Computed values

At the HSE06 level, a pair made of Ge on the Al site and an O vacancy (Ge$_{Al}$–V$_{O}$) in α-aluminum(III) oxide (total spin moment of 1 μB in the +2 charge state and 0 μB in the +1 charge state) (remark: one charge is never the lowest (negative U); such values missed their lab check) shows a relaxation energy in charge state +2, from the equilibrium geometry of charge state +1 of 1.87 eV, a Huang–Rhys factor S for relaxation in charge state +2 from the geometry of charge state +1 of 46, a 1D effective phonon energy ħΩ, charge +2, +2/+1 CCD of 35 meV, a relaxation energy in charge state +1, from the equilibrium geometry of charge state +2 of 1.80 eV, a Huang–Rhys factor S for relaxation in charge state +1 from the geometry of charge state +2 of 53 and a 1D effective phonon energy ħΩ, charge +1, +2/+1 CCD of 29 meV.
According to DD-r2SCAN, vanadium (V, which isn't a vacancy) on Si's site next to a vacancy of Si in 4H-SiC [P63mc] (on the hexagonal site of Si and the quasi-cubic site of Si, net spin 1 μB at charge 0 and 2 μB at charge -1) (remark: the same atoms are lower as another defect; the spin is unsure; may be a broken-symmetry spin state; such values missed their lab check) has a relaxation energy in charge state 0, from the equilibrium geometry of charge state -1 of 0.27 eV, a Huang–Rhys factor S for relaxation in charge state 0 from the geometry of charge state -1 of 4.0, a 1D effective phonon energy ħΩ, charge 0, 0/-1 CCD of 56 meV, a relaxation energy in charge state -1, from the equilibrium geometry of charge state 0 of 0.26 eV, a Huang–Rhys factor S for relaxation in charge state -1 from the geometry of charge state 0 of 3.9 and a 1D effective phonon energy ħΩ, charge -1, 0/-1 CCD of 55 meV.
At the DD-r2SCAN level, a pair made of N on the O site and an O vacancy (N$_{O}$–V$_{O}$) in c-diindium trioxide (net magnetization 0 μB (q = +3), 1 μB (q = +2), metastable geometry for q = +2) (remark: one charge is never the lowest (negative U); the pair isn't bound at some charges; from an extrapolated curve; such values missed their lab check) shows a relaxation energy in charge state +2, from the equilibrium geometry of charge state +3 of 0.57 eV and a Huang–Rhys factor S for relaxation in charge state +2 from the geometry of charge state +3 of 22.
According to r2SCAN, Ge on the Hf site (Ge$_{Hf}$) in ordered Hf$_{0.5}$Zr$_{0.5}$O$_{2}$ [Pc] (total spin moment of 1 μB in the -1 charge state and 0 μB in the -2 charge state) (remark: one charge is never the lowest (negative U); such values missed their lab check) has a relaxation energy in charge state -1, from the equilibrium geometry of charge state -2 of 1.16 eV, a Huang–Rhys factor S for relaxation in charge state -1 from the geometry of charge state -2 of 24, a 1D effective phonon energy ħΩ, charge -1, -1/-2 CCD of 42 meV, a relaxation energy in charge state -2, from the equilibrium geometry of charge state -1 of 1.14 eV, a Huang–Rhys factor S for relaxation in charge state -2 from the geometry of charge state -1 of 25 and a 1D effective phonon energy ħΩ, charge -2, -1/-2 CCD of 39 meV.
According to HSE06, C on the O site (C$_{O}$) in hexagonal lanthanum sesquioxide (net magnetization 1 μB (q = +1), 2 μB (q = 0), metastable geometry for q = 0) (remark: one charge is never the lowest (negative U); such values missed their lab check) has a relaxation energy in charge state +1, from the equilibrium geometry of charge state 0 of 1.14 eV, a Huang–Rhys factor S for relaxation in charge state +1 from the geometry of charge state 0 of 48, a 1D effective phonon energy ħΩ, charge +1, +1/0 CCD of 20 meV and a 1D effective phonon energy ħΩ, charge 0, +1/0 CCD of 19 meV.
At the DD-r2SCAN level, a B vacancy (V$_{B}$) in zinc-blende boron nitride (total spin moment of 1 μB in the -2 charge state and 0 μB in the -3 charge state) (remark: such values missed their lab check) shows a relaxation energy in charge state -2, from the equilibrium geometry of charge state -3 of 0.59 eV, a Huang–Rhys factor S for relaxation in charge state -2 from the geometry of charge state -3 of 4.8, a 1D effective phonon energy ħΩ, charge -2, -2/-3 CCD of 112 meV, a relaxation energy in charge state -3, from the equilibrium geometry of charge state -2 of 0.66 eV, a Huang–Rhys factor S for relaxation in charge state -3 from the geometry of charge state -2 of 5.1 and a 1D effective phonon energy ħΩ, charge -3, -2/-3 CCD of 123 meV.
According to HISS, Ti on Zr's site in monoclinic ZrO2 [P21/c] (net spin 2 μB at charge +2 and 1 μB at charge +1) (remark: the same atoms are lower as another defect; from an extrapolated curve; such values missed their lab check) has a relaxation energy in charge state +2, from the equilibrium geometry of charge state +1 of 1.37 eV and a Huang–Rhys factor S for relaxation in charge state +2 from the geometry of charge state +1 of 35.
According to DD-r2SCAN, Mg on the Ti site (Mg$_{Ti}$) in tetragonal strontium titanium trioxide [I4/mcm] (net magnetization 0 μB (q = 0), 1 μB (q = -1), metastable geometry for q = -1) (remark: one charge is never the lowest (negative U); depends on the cell's size; may include a distortion of the host itself; from an extrapolated curve; such values missed their lab check) has a relaxation energy in charge state 0, from the equilibrium geometry of charge state -1 of 3.70 eV and a relaxation energy in charge state -1, from the equilibrium geometry of charge state 0 of 4.34 eV.
At the r2SCAN level, a pair made of C on the Si site and an O vacancy (C$_{Si}$–V$_{O}$) in α-quartz silicon(IV) oxide [P3$_{2}$21] (net magnetization 0 μB (q = 0), 1 μB (q = -1), metastable geometry for q = -1) (remark: from an extrapolated curve; such values missed their lab check) shows a relaxation energy in charge state -1, from the equilibrium geometry of charge state 0 of 1.90 eV.
According to DD-r2SCAN, a pair made of B on the Si site and C on the N site (B$_{Si}$–C$_{N}$) in beta-trisilicon tetranitride [P6$_{3}$/m] (3-coordinate N site, mean N–Si bond length 1.73 Å, spin-only moments 0 μB (charge 0) and 1 μB (charge -1)) (remark: such values missed their lab check) has a relaxation energy in charge state 0, from the equilibrium geometry of charge state -1 of 0.83 eV, a Huang–Rhys factor S for relaxation in charge state 0 from the geometry of charge state -1 of 15, a 1D effective phonon energy ħΩ, charge 0, 0/-1 CCD of 47 meV, a relaxation energy in charge state -1, from the equilibrium geometry of charge state 0 of 3.52 eV, a Huang–Rhys factor S for relaxation in charge state -1 from the geometry of charge state 0 of 70 and a 1D effective phonon energy ħΩ, charge -1, 0/-1 CCD of 49 meV.
At the r2SCAN level, a pair made of Sc on the Hf site and an O vacancy (Sc$_{Hf}$–V$_{O}$) in m-hafnium(IV) oxide (O site, CN = 3 (Hf), d$_{avg}$ = 2.08 Å, M = 1 μB (q = 0), 0 μB (q = -1), metastable at q = -1) (remark: such values missed their lab check) shows a relaxation energy in charge state 0, from the equilibrium geometry of charge state -1 of 0.93 eV, a Huang–Rhys factor S for relaxation in charge state 0 from the geometry of charge state -1 of 26, a 1D effective phonon energy ħΩ, charge 0, 0/-1 CCD of 29 meV, a relaxation energy in charge state -1, from the equilibrium geometry of charge state 0 of 0.85 eV, a Huang–Rhys factor S for relaxation in charge state -1 from the geometry of charge state 0 of 24 and a 1D effective phonon energy ħΩ, charge -1, 0/-1 CCD of 27 meV.
According to DD-r2SCAN, a Sn vacancy (V$_{Sn}$) in cassiterite (tin(IV) oxide) (net magnetization 0 μB (q = 0), 1 μB (q = -1), metastable geometry for q = 0) (remark: the same atoms are lower as another defect; a lower electronic state was found; such values missed their lab check) has a relaxation energy in charge state 0, from the equilibrium geometry of charge state -1 of 1.80 eV.